PBE run on Cd2Ba3Sb4 in C2/m finished: average bond length from Cd to its 4 closest atoms = 2.984 Å
r²SCAN run on Cd3ZnGe2Si2O12 in P1 finished: average bond length from Cd to its 4 closest atoms = 2.268 Å
PBEsol run on Cd3Mg3SeTe5 in Cm finished: average bond length from Cd to its 4 closest atoms = 2.782 Å, average bond length from Mg to its 4 closest atoms = 2.758 Å
PBE run on ZnCd7S4Se3Te in Pm finished: average bond length from Cd to its 4 closest atoms = 2.637 Å, average bond length from Zn to its 4 closest atoms = 2.536 Å